Calculated properties

HSE06 hybrid DFT gives a neutral magnesium-site vacancy (site 2 of 3) in Mg$_5$Pd (P4/mmm) (24-atom cell) a density of states within about 0.4 eV of the Fermi level of 0.317 states/eV per atom.
BEEF-vdW predicts that a zirconium-on-platinum substitution in orthorhombic PtSi (Pnma) (1 in 16) has a density of states within about 0.4 eV of the Fermi level of 0.315 states/eV per atom.